Simulation summary

compound, case, functional, highest fluorine atomic spin population (Hirshfeld), Hirshfeld spin on the isopropoxo ligand
gaseous NbF4(OiPr)⁻, "doublet, anion of: tetrafluoro(isopropoxo)niobium", ωB97X-D3(BJ), 0.06, 0.06